DFT results

HISS predicts that PtS4Se2Ta2 (C2/m) has a density of states within about 0.2 eV of the Fermi energy of 0.087 states/eV per atom.